First-principles data

| formula | symmetry | theory | formation enthalpy [eV atom⁻¹] |
|---|---|---|---|
| ordered Sc0.5Al0.5N | No. 186 | r2SCAN+rVV10 | -1.7 |
| LuCuGa3 | No. 66 | r²SCAN | -0.4 |